DFT results

Compound & Symmetry & Case & Theory & Remark & Result \\
\hline
baddeleyite (ZrO$_{2}$) & - & Sc-Nb pair ($\mathrm{Sc_{Zr}}$–$\mathrm{Nb_{Zr}}$), charge -1, spin 1/2, about C1 symmetry, nucleus: O with 1 Nb at 2.04 Å and 2 Zr at 2.05 to 2.18 Å, 2.04 Å from the atom with the most spin & PBEsol on HSE06 geometries & - & ¹⁷O hyperfine coupling (A$_{xx}$ + A$_{yy}$ + A$_{zz}$)/3 3.26 MHz; ¹⁷O anisotropic hfi parameter (A∥ − a)/2 -2.69 MHz; oxygen-17 quadrupole coupling constant (QCC) -1.16 MHz; local spin population from Voronoi analysis 0.027 electrons \\
HfZrO$_{4}$ & #7 & Hf-site Rh ($\mathrm{Rh_{Hf}}$), polar orthorhombic phase, Hf and Zr in alternate (001) planes, charge 0, spin 1/2, about C1 symmetry, nucleus: O with 1 Hf at 2.02 Å and 2 Zr at 2.02 to 2.13 Å, 2.81 Å from the atom with the most spin & HSE06 hybrid DFT & - & ¹⁷O hyperfine coupling (A$_{xx}$ + A$_{yy}$ + A$_{zz}$)/3 -6.91 MHz; ¹⁷O anisotropic hfi parameter (A∥ − a)/2 -2.61 MHz; local spin population from Voronoi analysis 0.016 electrons; s-projected spin magnetization within the atom's PAW sphere 0.001 electrons; PAW-sphere p spin population of the atom 0.012 electrons \\
monoclinic HfO$_{2}$ & #14 & Ta-N pair ($\mathrm{Ta_{Hf}}$–$\mathrm{N_{O}}$), charge +1, spin 1/2, on the O site with 3 Hf at a mean 2.08 Å, about C1 symmetry, nucleus: O with 1 Ta at 1.94 Å and 2 Hf at 2.14 to 2.22 Å, 2.66 Å from the atom with the most spin & DD-PBE0 on HSE06 geometries & this charge is never the stable one & ¹⁷O hyperfine coupling (A$_{xx}$ + A$_{yy}$ + A$_{zz}$)/3 -14.4 MHz; ¹⁷O anisotropic hfi parameter (A∥ − a)/2 -10.2 MHz; oxygen-17 quadrupole coupling constant (QCC) -1.48 MHz; local spin population from Voronoi analysis 0.060 electrons \\
α-Al2O3 & R-3c & Ca on Al's site next to Mg on Al's site, charge -1, spin 1/2, about C1 symmetry, nucleus: O with 2 Al at 1.85 to 1.92 Å, 1 Mg at 1.99 Å and 1 Ca at 2.12 Å, with the most spin & r²SCAN on HSE06 geometries & in a test radical the isotropic part was over 25% off the all-electron value & ¹⁷O hyperfine coupling (A$_{xx}$ + A$_{yy}$ + A$_{zz}$)/3 -89.8 MHz; ¹⁷O anisotropic hfi parameter (A∥ − a)/2 -77.2 MHz \\
monoclinic Ga$_{2}$O$_{3}$ & - & Ga-site Ta ($\mathrm{Ta_{Ga}}$), charge +1, spin 1/2, on the Ga site with 6 O at a mean 2.00 Å, about Cs symmetry, nucleus: O with 4 Ga at 1.87 to 2.09 Å, 3.66 Å from the atom with the most spin, mean of 2 alike & DD-PBE0 on HSE06 geometries & sensitive to the k-mesh & ¹⁷O hyperfine coupling (A$_{xx}$ + A$_{yy}$ + A$_{zz}$)/3 -5.20 MHz; ¹⁷O anisotropic hfi parameter (A∥ − a)/2 -0.64 MHz; oxygen-17 quadrupole coupling constant (QCC) -2.40 MHz; local spin population from Voronoi analysis 0.004 electrons \\
MgO & - & Mg-site Re ($\mathrm{Re_{Mg}}$), charge +3, spin 1, about D4h symmetry, nucleus: O with 1 Re at 1.95 Å and 5 Mg at 2.18 to 2.34 Å, 1.95 Å from the atom with the most spin, mean of 4 alike & r²SCAN on HSE06 geometries & in a test radical the isotropic part was over 25% off the all-electron value & ¹⁷O hyperfine coupling (A$_{xx}$ + A$_{yy}$ + A$_{zz}$)/3 -5.03 MHz; ¹⁷O anisotropic hfi parameter (A∥ − a)/2 -6.43 MHz \\
rutile GeO$_{2}$ & #136 & vacancy-vacancy pair ($\mathrm{V_{O}}$–$\mathrm{V_{O}}$), charge +1, spin 1/2, about C2h symmetry, nucleus: O with 3 Ge at 1.88 to 1.93 Å, 1.93 Å from the atom with the most spin, mean of 2 alike & DD-PBE0 on HSE06 geometries & - & ¹⁷O hyperfine coupling (A$_{xx}$ + A$_{yy}$ + A$_{zz}$)/3 -3.51 MHz; ¹⁷O anisotropic hfi parameter (A∥ − a)/2 -0.74 MHz; oxygen-17 quadrupole coupling constant (QCC) 8.40 MHz; local spin population from Voronoi analysis 0.002 electrons \\
α-quartz SiO$_{2}$ & #154 & Zr-Hf pair ($\mathrm{Zr_{Si}}$–$\mathrm{Hf_{Si}}$), charge -1, spin 1/2, about C1 symmetry, nucleus: O with 1 Si at 1.59 Å and 1 Zr at 1.97 Å, 1.97 Å from the atom with the most spin & HSE06 hybrid DFT & a lower, rearranged state exists & ¹⁷O hyperfine coupling (A$_{xx}$ + A$_{yy}$ + A$_{zz}$)/3 -9.55 MHz; ¹⁷O anisotropic hfi parameter (A∥ − a)/2 -2.03 MHz; oxygen-17 quadrupole coupling constant (QCC) -2.66 MHz; quadrupole asymmetry parameter 0.28; local spin population from Voronoi analysis 0.020 electrons; s-projected spin magnetization within the atom's PAW sphere 0.001 electrons \\
hafnon (HfSiO$_{4}$) & - & N-N pair ($\mathrm{N_{O}}$–$\mathrm{N_{O}}$), charge +1, spin 1/2, about C1 symmetry, nucleus: O with 1 Si at 1.61 Å and 2 Hf at 2.13 to 2.30 Å, 2.83 Å from the atom with the most spin & DD-PBE0 on HSE06 geometries & a lower, rearranged state exists & ¹⁷O hyperfine coupling (A$_{xx}$ + A$_{yy}$ + A$_{zz}$)/3 -3.25 MHz; ¹⁷O anisotropic hfi parameter (A∥ − a)/2 -2.66 MHz; local spin population from Voronoi analysis 0.014 electrons \\